Simulation summary

Calculations on OH adsorbed on aminated monoclinic HfO2(001), with 3.8 bridging NH2 and 3.8 bridging OH per nm² (coverage 0.95 per nm², intact) with HSE06-D3//r²SCAN+rVV10 (remark: not checked against measurements; the surface is metastable, as it has a lower form) yield an electronic adsorption energy ΔE_ads, exothermic negative of -1.27 eV.

With RPBE//rev-vdW-DF2, we obtain for the MoOBr adsorbate on Mo(321) (remark: the same calculation in rev-vdW-DF2 missed its lab check; some starts fell apart, so it may be short-lived) an adsorbate binding energy (negative = attractive) of -5.55 eV and an E_form using solid Mo and HBr, H₂O and H₂ gases as references of -2.88 eV.

Calculations on adsorbed CH₃Cl on Ni–Si-terminated NiSi(010) (lattice constants ordered b < a < c) with r²SCAN+rVV10//rev-vdW-DF2 (remark: the same calculation in rev-vdW-DF2 missed its lab check) yield an adsorbate binding energy (negative = attractive) of -0.46 eV and a ΔE_f (vs. CH₄(g), HCl(g), H₂(g)) of 0.49 eV.

With optB88-vdW//rev-vdW-DF2, we obtain for AlH₂(Me-amd) on NiAl(110) terminated by both Al and Ni (Me-amd: N,N'-dimethylacetamidinate) (remark: the same calculation in rev-vdW-DF2 missed its lab check) an adsorbate binding energy (negative = attractive) of -2.04 eV and an E_form using solid Al and CH₄, NH₃ and H₂ gases as references of 1.79 eV.

Calculations on surface-bound HF on aluminum-terminated Al₃Ti(110) with rev-vdW-DF2 (remark: this method missed its lab check) yield an adsorbate binding energy (negative = attractive) of -0.26 eV.

Calculations on tricarbonyl(1,3-cyclohexadiene)ruthenium adsorbed on Si(100)-(2×1), with one H on each dimer atom (coverage 0.85 per nm², intact) with rev-vdW-DF2//r²SCAN+rVV10 (remark: not checked against measurements) yield an electronic adsorption energy ΔE_ads, exothermic negative of -0.46 eV.

Calculations on EtCOOH adsorbed on amorphous SiO2 with 4.1 F per nm² (coverage 0.69 per nm², intact) with rev-vdW-DF2//r²SCAN+rVV10 (remark: not checked against measurements; one small patch, and a learned potential made the glass; the surface is metastable, as it has a lower form) yield an electronic adsorption energy ΔE_ads, exothermic negative of -0.58 eV.

Calculations on HfCp2Cl2 adsorbed on Ru(0001), with a quarter layer of O in hcp hollows (2×2) (coverage 0.99 per nm², intact) with r²SCAN+rVV10 (remark: not checked against measurements) yield an electronic adsorption energy ΔE_ads, exothermic negative of -2.36 eV.

Calculations on SiH₄ on the bare surface of amorphous InGaZnO₄ (coverage 0.86 per nm², intact) with rev-vdW-DF2//r²SCAN+rVV10 (remark: not checked against measurements; one small patch, and a learned potential made the glass; at best metastable, as a reacted form is lower in r2SCAN+rVV10) yield an electronic adsorption energy ΔE_ads, exothermic negative of -0.49 eV.

With rev-vdW-DF2, we obtain for adsorbed HBr on bare W(110) (coverage 0.88 per nm², intact) (remark: the same calculation in r2SCAN+rVV10 missed its lab check; at best metastable, as a reacted form is lower in r2SCAN+rVV10) an electronic adsorption energy ΔE_ads, exothermic negative of -0.43 eV.

Calculations on Cl₂ adsorbed on hydroxylated anatase TiO₂(001) with 4.7 × 10¹⁴ terminal OH per cm² (coverage 0.78 per nm², intact) with ωB97M-V//r²SCAN+rVV10 (remark: not checked against measurements; the real surface's reconstruction is left out) yield an electronic adsorption energy ΔE_ads, exothermic negative of -0.22 eV.

With HSE06-D3//r²SCAN+rVV10, we obtain for (2,4-dimethylpentadienyl)(ethylcyclopentadienyl)ruthenium adsorbed on amorphous Si3N4 with 4.3 NH2 and 4.3 NH per nm² (coverage 0.86 per nm², intact) (remark: not checked against measurements; one small patch, and a learned potential made the glass; the surface is metastable, as it has a lower form) an electronic adsorption energy ΔE_ads, exothermic negative of -1.09 eV.

Calculations on Ru(CO)4 adsorbed on Ru/Si-terminated CsCl-type RuSi(110) precovered with 10.3 H per nm² (0.97 nm² cell) with r²SCAN+rVV10//rev-vdW-DF2 (remark: the same calculation in rev-vdW-DF2 missed its lab check on clean surfaces; the layer rearranges into a higher form than its reference, and a lower one may exist; it may split as it lands) yield an adsorbate binding energy (negative = attractive) of -3.45 eV and an adsorption energy penalty vs. the clean surface (positive = weaker binding) of 0.24 eV.

With r²SCAN+rVV10, we obtain for CH3F adsorbed on hydroxylated α-Al2O3(0001), with 15.3 bridging OH per nm² (coverage 0.73 per nm², intact) (remark: not checked against measurements) an electronic adsorption energy ΔE_ads, exothermic negative of -0.34 eV.

With r²SCAN+rVV10, we obtain for atomic N adsorbed on diamond(100)-(2×1), with one H on each dimer atom (coverage 0.99 per nm²) (remark: not checked against measurements; at best metastable, as a reacted form is lower in r2SCAN+rVV10) an electronic adsorption energy ΔE_ads, exothermic negative of -0.09 eV and an adsorption energy E_ads, with ½ E(N₂) as the adsorbate reference of 4.70 eV.

Calculations on CH3NCH2 adsorbed on Si-terminated tetragonal MoSi2(112) precovered with 1.6 N(CH3)2 per nm² (1.24 nm² cell) with optB88-vdW//rev-vdW-DF2 (remark: the same calculation in rev-vdW-DF2 missed its lab check on clean surfaces) yield an adsorbate binding energy (negative = attractive) of -1.61 eV and an adsorption energy penalty vs. the clean surface (positive = weaker binding) of 0.05 eV.